Calculated properties

BaSrZnP2 in Cmc2_1 was studied in LMBJ, where its hole effective mass mh* harmonically averaged over directions equals 0.444 m_e.
Within DFT (PBEsol), InSeO3H in P-1 is found to have a hole effective mass mh* harmonically averaged over directions of 1.033 m_e.